Computed values

| crystal | space group | case | method | remark | result |
|---|---|---|---|---|---|
| rhombohedral ScZrP2 | R-3m | substitutional titanium on the zirconium site, 1 of 7 replaced | r2SCAN+SOC | doubtful: it includes the strain energy of another functional's geometry | substitution energy 0.84 eV |
| monoclinic Hg2SO4 (mercury(I) sulfate) | P2/c | neutral sulfur monovacancy, 28-site supercell | B3LYP | doubtful | calculated widest gap near the Fermi level 2.405 eV |
| hexagonal NaBC | P-6m2 | substitutional germanium on the boron site, 1 of 12 replaced | LDA | doubtful | net spin moment of the cell 0.000 μB; largest spin moment on one atom 0.000 μB |
| (111) cubic Zr3Sn surface | Pm-3m | 15.3 Å thick layer | r2SCAN | - | work function 4.07 eV |
| monoclinic BaCoSO | P2_1/m | substitutional lanthanum on the barium site, 1 of 8 replaced | r2SCAN | - | substitution energy -0.42 eV |
| HfSnPtSe6 | - | neutral antisite selenium on the platinum sublattice in a sheet, supercell size: 36 atoms, reference: pure elements | rev-vdW-DF2 | doubtful: it includes the strain energy of another functional's geometry | formation energy 1.41 eV |
| rhombohedral Ti5V2C3 | R-3m | substitutional boron on the carbon site (site 1 of 2), 1 of 12 replaced | r2SCAN | doubtful: the cells may differ in a second way, such as a distortion that only some of them made, so their differences needn't come from the stated change | density of states within about 0.4 eV of the Fermi level 0.758 states/eV per atom |
| triclinic NiTeO4 | P-1 | - | PBEsol+U | - | largest spin moment on one atom 1.760 μB |
| tetragonal Mg3Sc2Au2Zn | P-4m2 | substitutional gallium on the zinc site, 1 of 4 replaced | r2SCAN+rVV10 | - | substitution energy -0.43 eV |
| NaO | Cmce | (110) surface, 8.6 Å film | N12-SX | - | ionization potential 4.15 eV |
| HfZrSe2Te2 | Cm | - | rev-vdW-DF2 | - | density of states within about 0.4 eV of the Fermi level 0.254 states/eV per atom |
| rhombohedral Zr2Ti3Ir | R-3m | substitutional tantalum on the zirconium site, 1 of 8 replaced | r2SCAN | - | substitution energy 0.36 eV |
| tetragonal K2AgCuF6 | I4/mmm | neutral copper self-interstitial, 30-site supercell | PBEsol | - | density of states within about 0.4 eV of the Fermi level 0.349 states/eV per atom |
| (11-20) trigonal WMoAl2N4 surface | P3m1 | 6.0 Å thick layer | HISS | doubtful: it includes the strain energy of another functional's geometry | surface energy 1.50 J/m2 |
| (010) orthorhombic Ca2GaSi surface | Amm2 | 4.4 Å thick layer | PBEsol | - | surface energy 0.93 J/m2 |
| hexagonal Hf5Ge4 | P6_3/mcm | - | r2SCAN | - | density of states within about 0.4 eV of the Fermi level 0.418 states/eV per atom |